Calculated properties

## 4H-carborundum (P63mc, no. 186), B on the C site paired with S on the C site (BC–SC), 4H polytype, charge +1, on the C site with 4 Si at 1.89 Å and the C site with 4 Si at 1.88 to 1.90 Å, atom: Si with 2 C at 1.85 Å, 1 B at 1.87 Å and 1 S at 2.20 Å, 1.9 Å from the defect
r2SCAN ΔSCF results
remark: such values missed their lab check; the frozen core may make Si's shifts 10 to 20% too large
core-level Si 2p binding-energy shift (relative to the same site in the perfect crystal): 0.16 eV
core-level Si 2p binding-energy shift (relative to the mean over Si's sites in the perfect crystal): 0.14 eV
initial-state part of the Si 2p shift (relative to the same site in the perfect crystal): 0.25 eV
final-state (screening) part of the Si 2p shift (relative to the same site in the perfect crystal): -0.09 eV